Computed values

When Co<sub>3</sub>B<sub>2</sub> (space group P-1, no. 2) is calculated with r²SCAN, the formation energy from the elements is -0.19 eV/atom.
When MnAgAl2 (space group P4/mmm) is calculated with r²SCAN, the formation energy from the elements is -0.19 eV/atom.